Computed values

Within vdW-DF3-opt1, MgCu<sub>3</sub>B (Pm-3m) is found to have a min. optical phonon freq. at Γ (imag. as negative) of -34.19 cm-1.
Within HSE06 hybrid DFT, KNaS (P4/nmm) is found to have a min. optical phonon freq. at Γ (imag. as negative) of 85.46 cm-1.
Within HSE06 hybrid DFT, Ag<sub>2</sub>AuTlTiSe<sub>4</sub> (P-42m) is found to have a min. optical phonon freq. at Γ (imag. as negative) of 25.73 cm-1.
ordered ZnS<sub>0.75</sub>Se<sub>0.25</sub> (I4/mmm) was studied in PET-MAD-S 1.6 (machine-learned potential), where its min. optical phonon freq. at Γ (imag. as negative) equals 33.23 cm-1.
beta-W (+2.4% (110) biaxial strain, out-of-plane dimension fixed) was studied in GFN1-xTB (tight binding), where its min. optical phonon freq. at Γ (imag. as negative) equals 17.56 cm-1.
Within DFT (PBEsol), SrCaSi (P4<sub>2</sub>/mmc) is found to have a min. optical phonon freq. at Γ (imag. as negative) of 51.29 cm-1.
Within PET-MAD-S 1.6 (machine-learned potential), KLi<sub>2</sub>F<sub>3</sub> (Immm) is found to have a min. optical phonon freq. at Γ (imag. as negative) of 133.9 cm-1.
Within DFT (PBEsol), Rb<sub>2</sub>CdF<sub>2</sub>I<sub>2</sub> (I4/mmm) (under biaxial strain of -1.5% in the (001) plane) is found to have a min. optical phonon freq. at Γ (imag. as negative) of 37.31 cm-1, an average ε<sub>∞</sub> of 3.470, a direction-averaged n(0) of 1.863 and a double refraction (n<sub>e</sub> − n<sub>o</sub>) of 0.154.
Within DFT (PBEsol), BaAg2As2 (I4/mmm) (on the lattice of BaAg2Si2) is found to have a min. optical phonon freq. at Γ (imag. as negative) of -66.95 cm-1.
Within PET-OMat-S (machine-learned potential), LaIn<sub>4</sub>AgS<sub>8</sub> (R3m) is found to have a min. optical phonon freq. at Γ (imag. as negative) of 27.22 cm-1.
Within PET-OMat-S (machine-learned potential), In3Al4P4As3 (R3m) is found to have a min. optical phonon freq. at Γ (imag. as negative) of 30.34 cm-1.
Within PBEsol+D3, K<sub>5</sub>H<sub>4</sub>F (Immm) is found to have a min. optical phonon freq. at Γ (imag. as negative) of 74.78 cm-1.
Within MACE-MPA-0 (machine-learned potential), FeCo<sub>2</sub>AlC (P4/mmm) (under biaxial strain of +2% in the (100) plane) is found to have a min. optical phonon freq. at Γ (imag. as negative) of 109.1 cm-1.
Within r²SCAN+rVV10, W<sub>3</sub>SSe<sub>5</sub> (P3m1) is found to have a min. optical phonon freq. at Γ (imag. as negative) of 14.42 cm-1.
Within MACE-MPA-0 (machine-learned potential), HfTiSi (P4/nmm) (uniaxial strain ∥ [110]: +1.6%) is found to have a min. optical phonon freq. at Γ (imag. as negative) of 92.14 cm-1.
ordered Zr<sub>3</sub>Mo<sub>0.5</sub>W<sub>1.5</sub> (Amm2) was studied in DFT (PBEsol), where its min. optical phonon freq. at Γ (imag. as negative) equals 60.99 cm-1.
Ba<sub>3</sub>Sr<sub>3</sub>P<sub>3</sub>ICl<sub>2</sub> (Cm) (under biaxial strain of -3.6% in the (001) plane) was studied in r2SCAN meta-GGA, where its min. optical phonon freq. at Γ (imag. as negative) equals 60.41 cm-1.
Within r2SCAN meta-GGA, W<sub>2</sub>N (P6<sub>3</sub>/mmc) (under biaxial strain of +1.5% in the (10-10) plane) is found to have a min. optical phonon freq. at Γ (imag. as negative) of 50.42 cm-1.
When unstrained AlN (P63mc) is measured, the thermal conductivity is 180 W/(m K) (substrate ceramic) and the thermal conductivity is 260 W/(m K) (substrate ceramic). AlN (P4<sub>2</sub>/mnm) (under biaxial strain of -2% in the (110) plane) was studied in DFT (PBEsol), where its min. optical phonon freq. at Γ (imag. as negative) equals 133.9 cm-1, its Tr(κ<sub>L</sub>)/3 at 300 K equals 228.2 W/mK, its κ<sub>lat</sub> ⊥ c at 300 K equals 198.3 W/mK, its c-axis lattice thermal conductivity at 300 K equals 287.9 W/mK and its average lattice thermal conductivity of the isotopically pure crystal at 300 K equals 228.4 W/mK.
Y<sub>3</sub>Au<sub>3</sub>Ag<sub>3</sub>Al<sub>2</sub>Ga (Imm2) (uniaxial strain ∥ [001]: +3.6%) was studied in r2SCAN meta-GGA, where its min. optical phonon freq. at Γ (imag. as negative) equals 11.73 cm-1.
AgSbO<sub>3</sub> (C2/m) was studied in DFT (PBEsol), where its min. optical phonon freq. at Γ (imag. as negative) equals 60.51 cm-1.
Within HSE06 hybrid DFT, GaAl2B2N5 (Cm) (+3.6% shear strain between [001] and [010]) is found to have a min. optical phonon freq. at Γ (imag. as negative) of 182.3 cm-1.
Hf<sub>2</sub>VAu (P4/mmm) was studied in DFT (PBEsol), where its min. optical phonon freq. at Γ (imag. as negative) equals 96.87 cm-1, its e-ph resistivity at 300 K (I ∥ ab) equals 32.27 μΩ cm, its ρ<sub>ph</sub>(300 K) along c equals 45.67 μΩ cm, its electron-phonon coupling constant λ equals 0.684 and its conduction-electron mean free path at 300 K equals 2.701 nm.
Within r2SCAN meta-GGA, Zr2GeC (R3m) (on the lattice of Ti2GeC) is found to have a min. optical phonon freq. at Γ (imag. as negative) of 159.4 cm-1.